RhSi (space group Pnma, no. 62), Ag in solid solution, rich limits from the elemental reference phases or the onset of spontaneous vacancy formation, neglecting secondary compound phases by r²SCAN (remark: this method missed its lab check; this route is in doubt) → equilibrium Ea for Rh-vacancy-assisted diffusion from the ground-state site, Rh-rich 6.36 eV, activation energy for Rh-vacancy-mediated diffusion at equilibrium under Si-rich conditions, referenced to the most stable site 4.09 eV
AlRh (space group Pm-3m, no. 221), Ti in solid solution, rich limits from the elemental reference phases or the onset of spontaneous vacancy formation, neglecting secondary compound phases by PBEsol on r²SCAN geometries (remark: the same calculation in r2SCAN missed its lab check; this route is in doubt) → equilibrium Ea for Rh-vacancy-assisted diffusion from the ground-state site, Rh-rich 9.42 eV, activation energy for Rh-vacancy-mediated diffusion at equilibrium under Al-rich conditions, referenced to the most stable site 3.61 eV